First-principles data

r2SCAN with HSE06 band edges predicts that substitutional Ge on the P site in AlSiP (space group P3m1) (1c site (2/3, 1/3, 0.42), most favorable growth conditions for the defect) has a formation energy E_f of the defect with charge +1 for a Fermi level at the top of the valence band of 1.20 eV, a formation energy E_f of the defect with charge 0 for a Fermi level at the top of the valence band of 0.97 eV and a formation energy E_f of the defect with charge -1 for a Fermi level at the top of the valence band of 1.53 eV.